DFT results

crystal  symmetry  system  method  remark  result
one Co atom on substrate-free monolayer 1H-WS₂ with an isolated O_S point defect in the top S sublayer  -  at the highest point of the minimum-energy path through the sheet  r²SCAN+rVV10  -  sheet distortion energy (E_dist) 3.77 eV
amorphous Si₃N₄ surface with 4.3 NH₂ nm⁻² and 4.3 NH nm⁻²  -  bis(cyclopentadienyl)dimethylhafnium adsorbed on a full inhibitor layer of butanal (bound by butanal → C4H8O*; 0.9 per nm²), 1.16 nm² surface unit cell, gas-phase pressure of 10 Pa  transition-state theory on r²SCAN+rVV10  not checked against measurements; one patch of a glass that a learned potential made; the slab has a lower form; with estimated vibrations  base-10 logarithm of the equilibrium fractional coverage of the intact adsorbate at 250 °C, without reactions -6.2
Si  -  Sn_{Si}-Feᵢ pair, charge +1, spin 3/2, about C2v symmetry, nucleus: Si with 4 Si at 2.34 to 2.41 Å and 1 Fe at 2.77 Å, 2.77 Å from the atom with the most spin, mean of 4 alike  HSE06  the isotropic part lacks core polarization  ²⁹Si HFC A_xx (principal value of smallest magnitude) -4.48 MHz; middle principal silicon-29 HFC value by magnitude -5.03 MHz; ²⁹Si HF tensor principal value A_ii (largest in magnitude) -5.76 MHz
NiSi₂  #225  substrate-free layer, 2.87 nm thick, parallel to the (100) plane, 21 atomic layers thick, Si-terminated top and bottom, current in the [011] direction at 300 K  PBEsol on rescaled r²SCAN geometries  not checked against measurements  ballistic-limit G/W (chemical potential shift Δμ = -0.2 eV) 19.0 G₀/nm; ballistic-limit G/W (chemical potential shift Δμ = -0.1 eV) 20.4 G₀/nm; ballistic-limit G/W (chemical potential shift Δμ = +0.1 eV) 24.4 G₀/nm; ballistic-limit G/W (chemical potential shift Δμ = +0.2 eV) 24.3 G₀/nm
α-quartz SiO2  P3221  As on O's site, net spin 1 μB at charge +2 and 0 μB at charge +1, in a metastable form at charge +2  HISS  the spin is unsure; a lower state was found; this method missed its lab check  (2+/+) defect level above the top of the valence band 1.65 eV; (2+/+) defect level below the bottom of the conduction band 7.32 eV
an O vacancy with added 2 H near the interface of monoclinic HfO2(001) on amorphous SiO2  -  0.5 Å into the monoclinic HfO2 from interface 2  HSE06  one site in one model; the passivant doesn't stay bonded at the defect; a nearby site is lower; a lower state of another sort isn't counted; includes a wider rearrangement of the stack; this method missed its lab check  height of the +4/+2 charge-state transition level above the valence band maximum of monoclinic HfO₂ 2.17 eV
freestanding (001)-oriented film of θ-phase Al₂O₃ (C2/m, 6 cation layers thick)  -  hkl for a 11.8 × 2.9 × 5.6 Å cell, 2×1 in-plane cell, +5 H₂O per face per 34 Å²  r²SCAN on r²SCAN+rVV10 geometries  the same calculation in r2SCAN+rVV10 missed its lab check  surface energy σ (mean of both faces, relative to the crystal and free H2O at 0 K) -1.13 J/m²; mean H₂O uptake energy per molecule, relative to the adsorbate-free film (negative if downhill) -1.550 eV
polar o-Hf₀.₅Zr₀.₅O₂ with 6.25% of the cations replaced by Ca and 3.12% of the O sites left vacant as compensation  -  (111) thin film under -2% biaxial strain, one quasirandom Hf₁₅Zr₁₅Ca₂O₆₂ supercell  PBEsol  not checked against measurements  theoretical bandgap energy (counting any defect levels) 3.57 eV
clean TiN(100)  -  reaction C6H6 → C6H5* + H* (by C-H scission, on the surface's metal atoms), surface cell area 1.16 nm²  optB88-vdW//r²SCAN+rVV10  r2SCAN+rVV10 missed its lab check on barriers; its electronic state is in doubt  activation energy from the adsorbed state 1.93 eV; transition-state energy referenced to the reactants at infinite separation 1.15 eV
amorphous In-Ga-Zn-O (In:Ga:Zn = 1:1:2)  -  O atom (neighbours Zn at 1.88 Å (which has 3 O), Zn at 2.09 Å (4 O), In at 2.13 Å (5 O), In at 2.26 Å (6 O); 2.23 Å from the defect) at an O vacancy (charge +2; the missing O was bonded to 1 Ga and 2 Zn; nearest metals Zn at 1.9 Å, Zn at 2.1 Å, Ga at 2.6 Å, Ga at 3.1 Å and Zn at 3.2 Å)  r²SCAN ΔSCF  not checked against measurements; a learned potential made the glass; without the cell's charged background, about 0.2 eV higher per unit of positive charge  O 1s BE shift vs. mean O BE of the defect-free film 0.04 eV
a-HfO₂ (6.7 OH/nm²)  -  reaction [C6H6N]* + HfCp(NMe2)3 → NMe2* + [C6H6N]Hf(C5H5)(NMe2)2 (HfCp(NMe2)3 = (cyclopentadienyl)tris(dimethylamido)hafnium) at a full inhibitor layer of aniline (bound by aniline + OH* → C6H6N* + H2O; 4.2 per nm²), 1.19 nm² surface unit cell, gas-phase pressure of 10 Pa  transition-state theory on rev-vdW-DF2//r²SCAN+rVV10  not checked against measurements; from a constrained structure, not a true saddle; one patch of a glass that a learned potential made; the final products' energy is unknown; with estimated vibrations  log10 of the site-normalised net rate (s⁻¹) at 150 °C, parallel reactions not considered -43.2; log10 of the site-normalised net rate (s⁻¹) at 250 °C, parallel reactions not considered -36.3; log10 of the site-normalised net rate (s⁻¹) at 350 °C, parallel reactions not considered -31.6
Si0.5Ge0.5(100)-(2×1), with one H on each dimer atom  -  etch step (*Ge)SiF3 + HF(g) → *GeH + SiF4(g) (HF breaking the last Si-Ge back bond; once the site has reacted with 2 HF), at a site where one Si atom starts bonded to F at 1.58, F at 1.59, F at 1.59, Ge at 2.37 Å, 1.22 nm² cell  r²SCAN+rVV10  this method missed its lab check on barriers; one random arrangement of the alloy  activation barrier relative to the adsorbed state 1.40 eV; energy of the TS referenced to the separated reactants 1.12 eV; reverse activation barrier relative to the adsorbed products 2.75 eV
Rh  #225  bound vacancy–sulfur pair, equilibrated vacancies, P_S₂ = 1 bar, provided no compound phase forms  r2SCAN  not checked against measurements  log₁₀ c_eq (dissolved S atoms per host atom, T = 100 °C) -8.8; log₁₀ c_eq (dissolved S atoms per host atom, T = 400 °C) -6.4; log₁₀ c_eq (dissolved S atoms per host atom, T = 800 °C) -5.2
monoclinic Ga₂O₃  -  point defect Feᵢ, charge state +1, 3 unpaired electrons, free-carrier scattering neglected, defect concentration 1 × 10²⁰ cm⁻³  r²SCAN + T-matrix and Boltzmann transport  this method missed its lab check on dopants that give free carriers; the defect's scattering is probably a little low; leaves out scattering by the defect's spin or reorientation; rough, as an atom is too loosely held to be harmonic  average phonon-defect scattering rate at 1.5 THz due to force-constant changes only 4.2 ns⁻¹; average phonon-defect scattering rate at 2 THz due to force-constant changes only 55 ns⁻¹; average phonon-defect scattering rate at 3 THz due to force-constant changes only 95 ns⁻¹; average phonon-defect scattering rate at 4 THz due to force-constant changes only 87 ns⁻¹; average phonon-defect scattering rate at 6 THz due to force-constant changes only 96 ns⁻¹
amorphous InGaZnO4  -  Zn atom (bonded to 3 O and 1 H; to 4 O without the defect; 1.77 Å from the defect) at an O vacancy holding one H (charge +1; as H on metal; the missing O was bonded to 2 Ga and 1 Zn; nearest metals Ga at 1.8 Å, Zn at 2.0 Å, Ga at 2.8 Å, In at 2.9 Å and In at 3.4 Å)  LAK on r²SCAN geometries  such values missed their lab check; a learned potential made the glass; includes a lasting rearrangement of the glass  ⁶⁷Zn quadrupolar coupling constant C_Q -29.6 MHz
the fourth transition state in the aqueous cleavage of the Si-N bond of Si(NH2)2F-N(SiH3)2 (a cluster model of silicon nitride) by water (helped by H3PO4)  -  3 further explicit waters, etchant at 1 mol/L, associative path; at this point: Si-O forms  ωB97M-V/SMD//B3LYP-D4  -  Wiberg bond index (WBI) for the Si-N bond to the departing group 0.70; net atomic charge of the silicon centre from intrinsic atomic orbitals 1.83 e; net atomic charge of the leaving N from IAO population analysis -1.34 e; Wiberg index of the developing Si···O bond 0.08
gaseous TiF2⁻  -  doublet, anion of: titanium difluoride  ωB97X-D3(BJ)  -  ZPE 0.073 eV
hydroxylated wurtzite ZnO(0001) with 5.6 bridging OH per nm², after replacing 1.8 OH per nm² by Cl  -  removal of one surface atom as ZnCl2(g), 1.08 nm² supercell  r²SCAN+rVV10  not checked against measurements; a rebuilt layer, which a real surface needn't reach; an upper bound; the polar slab has an unscreened field  E_removal (easiest site found, any ligands from the surface) 4.96 eV
NiCp adsorbed on Al/Ni-terminated NiAl(110) precovered with 2.4 Ni(Cp) per nm²  -  supercell area of 1.64 nm²  rev-vdW-DF2  this method missed its lab check on clean surfaces; the clean surface's cell may differ in width  shift in adsorption energy vs. the clean surface (positive if weaker) 0.71 eV
an extra Mo atom in amorphous Zr2Al2O7  -  charge +5, mean over cells' lowest sites  r2SCAN  a learned potential made the glass  net atomic charge of Mo from Bader analysis 2.58 e; total magnetic moment 1 μ_B
SiHCl₃ on clean C54-TiSi₂(001)  -  coverage 0.64 per nm², reacted: split into SiHCl2 (on Si and Ti) and Cl (on Ti), 1 Si-Cl bond opened  rev-vdW-DF2  not checked against measurements; the thin slab distorts; the surface is metastable, as it has a lower form; other products may be lower  reactive adsorption energy from the gas (negative if exothermic) -2.59 eV
amorphous sp² network of BN  -  one Ar atom  PBE0-D3(BJ) on r²SCAN+rVV10 geometries  not checked against measurements; the glass is a bond-switching model; in some cells counted from a lower form of the glass, or one of the path's saddles is unconfirmed, so the barrier may be too low  activation energy for permeation, from the gas phase to the top of the easiest path through the glass (median of 5 cells) 3.27 eV; 5-cell median of the bottleneck energy on the easiest diffusion path through the glass, relative to the most stable site 3.47 eV
a free-standing (100) film of 6 cation layers cut from monoclinic (P21/c) Hf0.5Zr0.5O2  -  Hf and Zr in alternate planes, at -1.5% biaxial strain, bare  r²SCAN+rVV10  not checked against measurements  in-plane normal stress of the equally strained bulk along the 5.13 Å lattice vector (positive in tension) -7.21 GPa; in-plane stress σ orthogonal to the 5.13 Å cell vector (bulk reference at the same strain, + tensile, − compressive) -4.58 GPa; σ_12 magnitude for bulk material strained to match the film (axis 1 along the 5.13 Å cell edge, axis 2 in-plane) 0.02 GPa; longitudinal surface stress along the 5.13 Å edge of the surface cell (negative if compressive) 1.57 N/m; diagonal component of the surface stress tensor perpendicular to the 5.13 Å lattice vector (tension taken as positive) -0.86 N/m; magnitude of the surface shear stress along the 5.13 Å cell edge 0.00 N/m
pristine W(110)  -  surface W atom (bonded to 10 W, and to N of the adsorbate; 0.1 Å above the adsorbate-free surface's top heavy atom; one of 2 alike) beside intact adsorbed NO, adsorbed at an areal density of 0.88/nm²  r²SCAN+rVV10  at best metastable, as a reacted form is lower  lower end of the W–W bond-length range 2.68 Å; maximum W–W bond length 3.20 Å; tungsten–nitrogen bond distance to the adsorbate 2.04 Å
amorphous indium-gallium oxide (3:1 In:Ga)  -  In atom (bonded to 6 O at 2.06 to 2.25 Å), quenched structure 1, no defects  HSE06 on r²SCAN geometries  such values missed their lab check, which had only other elements; a learned potential made the glass; the sign means little, as η is near 1  QCC C_Q for In-115 181 MHz
second transition state in the aqueous cleavage of the Ge-O bond of Ge(OH)2F-OSiH3 (a cluster model of SiGe's oxide) by HF2⁻  -  3 further explicit waters, etchant at 1 mol/L, associative path; at this point: Ge-F forms and H transfer  B3LYP-D4/C-PCM  -  Ge–O distance to the leaving group 1.809 Å; magnitude of the imaginary frequency ν‡ 155 cm^-1; interatomic distance r(Ge-F) for the developing bond 2.461 Å; bond angle between the attacking and departing groups 175 deg
a Si dangling bond (backed by two Ge and one O) near the interface of HfO2/SiO2 on Si0.75Ge0.25(001) strained to Si  -  0.4 Å into the Si0.75Ge0.25 from interface 4, the lower (001) face of Si0.75Ge0.25 against SiO2, total charge 0, reaction: Si• + H2 → Si-H + H  LC-ωPBE  one path at one site in one model; the released atom ends up bonded, not free; the same calculation in HSE06 missed its lab check  forward reaction barrier 0.97 eV
gas-phase reaction HfH4 + H2S → HfH3(SH) + H2  -  -  ωB97M-V//PBE0-D3(BJ)  not checked against measurements; the reactants first form a complex; the barrier from the reactants' complex may be much higher  apparent enthalpy barrier of the single step at 298 K, relative to infinitely separated reactants -20.9 kJ mol⁻¹; single-step activation free energy from separated reactants at 298 K and 1 bar 13 kJ mol⁻¹; single-step activation free energy from separated reactants at 500 K and 1 bar 36 kJ mol⁻¹; single-step activation free energy from separated reactants at 700 K and 1 bar 59 kJ mol⁻¹
amorphous In-Ga-Zn-O (In:Ga:Zn = 1:2:1)  -  Zn atom (bonded to 5 O at 2.01 to 2.30 Å), quenched structure 1, no defects  LAK on r²SCAN geometries  such values missed their lab check; a learned potential made the glass; the sign means little, as η is near 1  ⁶⁷Zn quadrupolar coupling constant C_Q -19.6 MHz
rutile TiO₂ supercell (8 formula units) with 1 Si substituting for Ti  -  (110) epilayer with -2% strain along both in-plane directions, space group C2/m, axes as in undistorted rutile, ordered a ≤ b  PBEsol on r²SCAN+rVV10 geometries  this method missed its lab check; for one orientation of the dopants  electronic contribution to the permittivity along a 6.39; high-frequency dielectric constant along b 6.39; clamped-ion dielectric constant in the c direction 7.69
zinc-blende BP  -  point defect Sb_{P}, electrically neutral, 1x10^20 defects/cc  PBEsol (partly with r²SCAN force constants) + T-matrix and Boltzmann transport  the same calculation in r2SCAN missed its lab check  average phonon-defect relaxation rate 1/τ at 1.5 THz, mass mismatch only 0.39 ns⁻¹; average phonon-defect relaxation rate 1/τ at 2 THz, mass mismatch only 1.5 ns⁻¹; average phonon-defect relaxation rate 1/τ at 3 THz, mass mismatch only 14 ns⁻¹; average phonon-defect relaxation rate 1/τ at 4 THz, mass mismatch only 160 ns⁻¹; average phonon-defect relaxation rate 1/τ at 6 THz, mass mismatch only 120 ns⁻¹; average phonon-defect relaxation rate 1/τ at 8 THz, mass mismatch only 72 ns⁻¹
a-Al₂O₃ on a-SiO₂  -  O atom (bonded to 3 Al at 1.79 to 1.84 Å; 2.5 Å from the defect's centre; 5.2 Å into the amorphous Al2O3 from the interface) at an O vacancy (charge -2; 4.4 Å into the amorphous Al2O3 from the interface) in a stack  r²SCAN ΔSCF on HSE06 geometries  atoms' shifts narrowly missed their lab check; one small model of the interface; includes a wider rearrangement of the stack  O 1s CLS vs. mean BE inside defect-free a-Al₂O₃ -1.27 eV